## triclinic radium praseodymium tungsten oxide (Ra₉Pr₄W₁₁O₄₈) (space group P1, no. 1)
DFT-r2SCAN results
E_f: -2.90 eV per atom